Within PBEsol, In4AlSb5 in R3m is found to have a bulk modulus B of 44 GPa. Na2AgP in Cmcm was studied in PBEsol, where its bulk modulus B equals 34 GPa.